Calculated properties

Calculations on a Cd vacancy (V(Cd)) in ordered CdTe0.25Se0.25S0.5 [I-42m, no. 121] with DD-RSH-CAM yield a trap level E_t − E_v (+2/0) of 0.78 eV, a trap depth E_c − E_t (+2/0) of 1.25 eV, a trap level E_t − E_v (0/-1) of 1.16 eV, a trap depth E_c − E_t (0/-1) of 0.87 eV, a trap level E_t − E_v (-1/-2) of 1.20 eV and a trap depth E_c − E_t (-1/-2) of 0.83 eV.

Calculations on the Si-Nb pair (Si(Hf)–Nb(Hf)) in monoclinic HfO2 [P21/c, no. 14] with HSE yield a binding energy of the complex (Fermi level at the host's own trapped hole's level, > 0 is attractive) of 0.15 eV, a binding energy of the complex (E_F = E_v + E_g/2, > 0 is attractive) of 0.38 eV and a binding energy of the complex (neutral defects, > 0 is attractive) of 0.06 eV.

With r²SCAN, we obtain for the vacancy-N pair (V(O)–N(O)) in rhombohedral perovskite AlLaO3 (remark: N_O–v_O(+6) may not be converged) a binding energy of the complex (N(O)•••• + V(O)•• -> (N(O)–V(O))••••••, > 0 is attractive) of -0.93 eV.

With HSE, we obtain for the (102) surface of MnFe(BO3)2 [P-1] (ending in O over O and MnFeB2O2, from the bulk band edges) an E_vac − E_CBM of 5.49 eV.

With r2SCAN with HSE06 band edges, we obtain for a Li-on-Zn substitution (Li(Zn)) in ZnTiB2O6 [P21/c, no. 14] (remark: further charges may be stable) a trap level E_t − E_v (0/-1) of 1.00 eV and a trap depth E_c − E_t (0/-1) of 3.38 eV.

With r²SCAN, we obtain for a neutral Sr vacancy in SrRu4Sb12 [Im-3] (Sr-rich) a ΔE_f of 3.79 eV.

Calculations on Sb on Ge's site in Al2Ge2O7 [C2/c] with r2SCAN with HSE06 band edges yield a no. of unpaired electrons for defect charge +1 of 0.00, a no. of unpaired electrons for defect charge 0 of 1 and a no. of unpaired electrons for defect charge -1 of 0.00.

With r²SCAN, we obtain for a neutral Au vacancy (V(Au)) in AuMn4Ti5 [P4/mmm, no. 123] (μ_Au at the Au-rich limit) an E_f (unrelaxed) of 1.89 eV and a net magnetic moment change Δμ of 0.5 Bohr magnetons.

With r²SCAN, we obtain for the (010) Fe2La2S5 surface [Cmc21, no. 36] (terminated by FeS2 over S) a directionally averaged tensile surface stress of 2.1 N/m.

With r2SCAN+rVV10, we obtain for the (110) BaAs3 surface [C2/m, no. 12] (terminated by As over Ba) a directionally averaged tensile surface stress of 0.8 N/m.

With r²SCAN, we obtain for a self-trapped electron in MgZn2N2 [P-3m1] (remark: no self-trapped carrier was found) a self-trapping energy of 0.00 eV.

Calculations on antisite Pt on the Ge sublattice (Pt(Ge)) in In6PtGe2O9 [Fm-3m, no. 225] with HSE yield a trap level E_t − E_v (0/-1) of 0.46 eV, a trap depth E_c − E_t (0/-1) of 2.08 eV, a trap level E_t − E_v (-1/-2) of 1.31 eV, a trap depth E_c − E_t (-1/-2) of 1.24 eV, a trap level E_t − E_v (-2/-3) of 1.74 eV and a trap depth E_c − E_t (-2/-3) of 0.80 eV.